Q: What does r²SCAN+rVV10 with HSE06 band edges give for Eu substituting for Ge (EuGe) in ordered GeSe0.5S0.5 (#11) (2e site (0.11, 0.25, 0.37))?
A: The no. of unpaired e⁻ (charge 0) is 7.

Task: estimate the r²SCAN with HSE06 band edges result for Mg substituting for Nd (MgNd) in BaNdGaO4 (#19) (under the most favorable growth conditions for the defect) (remark: further charges may be stable).
Answer: formation energy with the Fermi level at midgap 1.29 eV

Task: estimate the HSE06 hybrid DFT result for Au on Ag's site in AgAuF4 (I4/mcm) (remark: further charges may be stable).
Answer: (1+/0) thermodynamic transition level above the valence band edge 0.03 eV and (1+/0) thermodynamic transition level below the conduction band edge 2.63 eV

Q: What does r2SCAN meta-GGA give for the (101) surface of MgNi2O4 (#88) (2 O termination above 3 Ni, from the bulk band edges)?
A: The ionization energy is 6.94 eV.